[r²SCAN] Cu1 Ga2 In2 O8 Zn1 (Pm), uniaxial [010] strain of -2%: max. atomic spin moment ms = 0.684 μ_B, elastic strain energy = 1.776 meV per atom, uniaxial normal stress (compression negative) = -2.566 GPa
[r²SCAN] Cr3Mo3Si2 (R-3), +1% uniaxial strain along [1-100]: a-axis length = 6.706 angstrom, c-axis lattice parameter = 16.18 angstrom, density ρ = 7.953 g/cm^3, average nearest-neighbour interatomic distance = 2.365 angstrom, minimum distance from Mo to its nearest neighbors = 2.371 angstrom, longest Mo bond length in the first coordination shell = 2.945 angstrom
[HSE06] Sc4As2Se3 (C2/m), +1.5% uniaxial strain along [010]: calculated bandgap = 0.8 eV
[PBEsol] RuAg2Cu3 (P3m1), +2.4% biaxial strain in the (0001) plane: density of states within about 0.2 eV of the Fermi energy = 0.647 states/eV per atom, spin polarization near the Fermi level = 3.00 %, half-trace of the in-plane stress tensor (compression negative) = 6.733 GPa
[r²SCAN] Pt3 Rh5 (I-4m2): density ρ = 15.91 g/cm^3, average nearest-neighbour interatomic distance = 2.707 angstrom, a-axis length = 3.855 angstrom, c-axis lattice parameter = 15.45 angstrom, average nearest-neighbor distance at the 12-coordinate Rh site = 2.725 angstrom
[MACE-MPA-0 (machine-learned potential)] ordered Ba0.5Ca0.5Cu4Sb2 (C2/m): bulk elastic modulus = 50 GPa
[r²SCAN] Nb2Co2SiGe (P-4m2), +2.4% uniaxial strain along [001]: elastic strain energy = 7.185 meV per atom, uniaxial normal stress (compression negative) = 6.446 GPa
[PET-OMat-S (machine-learned potential)] La3 Sn2 Tl4 (C2/m) (remark: without LO-TO splitting): highest Γ-point phonon frequency = 125 cm⁻¹
[PBEsol] Mg4 Na3 Y1 (P4/mmm): density of states within about 0.2 eV of the Fermi energy = 0.690 states/eV per atom
[PET-OMAD-S (machine-learned potential)] ordered PbS0.25Se0.25Te0.5 (P4mm): volume = 30 Å3/atom
[SOGGA11] Ta4Mo3 (C2/m), +0.5% biaxial strain in the (001) plane: volume = 17 Å3/atom
[LAK] N5 Nb2 Ta2 V1 (P-6m2) (remark: doubtful: it includes the strain energy of another functional's geometry): formation energy from the elements = -1.2 eV atom⁻¹
[PET-OMat-S (machine-learned potential)] Al1 H6 La1 (R-3m): bulk elastic modulus = 68 GPa
[HSE06+D3(BJ)] Hf3TaS2Te5Se (Pm), -3% biaxial strain in the (010) plane: density of states within about 0.4 eV of the Fermi energy = 0.293 states/eV per atom, elastic strain energy = 13.91 meV per atom, half-trace of the in-plane stress tensor (compression negative) = -3.195 GPa
[r2SCAN+D3(BJ)] C2H6Hg2O6S2 (C2/c), P = 1.5 GPa: volume = 12 Å3/atom
[EAM (force field)] Al1 Au1 Ti1 (P6_3/mmc), ε_biax = +1.5% in the (10-10) plane: elastic strain energy = 3.366 meV per atom, half-trace of the in-plane stress tensor (compression negative) = 1.967 GPa